DFT results

formula; space group; theory; density [g/cm3]; energy above the lowest-energy combination of other phases [meV/atom]; cohesive energy per atom [eV atom⁻¹]
ZnAlAsSe; P3m1; r²SCAN+rVV10; 4.52; 12; 3.50